Calculated properties

[r2SCAN on r2SCAN+rVV10 geometries] bare GaN(10-10) surface, surface N atom (bonded to 3 Ga, and to C of the adsorbate; 0.1 Å above the adsorbate-free surface's top heavy atom) beside reacted Pt(MeCp)Me3 (split into C8H13Pt (on Ga and N) and CH3 (on Ga)), θ = 1.01 nm⁻² (remark: other products may be lower): ground-state QTAIM charge of N = -1.39 e, Bader charge of N with the core hole (hole charge included) = -1.25 e
[r2SCAN] wurtzite AlN (#186), Ge–Zn complex (GeAl–ZnAl), net charge 0 e: QTAIM charge of a single N atom 1.2 Å away from the defect centre = -1.99 e, QTAIM charge of a single N atom 2.4 Å away from the defect centre = -2.15 e, N Bader charge averaged over 2 atoms of the type with the lower signed value among 2 types 2.5 Å from the defect center = -2.25 e, Bader charge on a single N atom at 2.5 Å from the defect centre, the higher of 2 distinct values there = -2.15 e, QTAIM charge of a single Al atom 2.7 Å away from the defect centre = 2.41 e, QTAIM charge of a single N atom 3.3 Å away from the defect centre = -2.16 e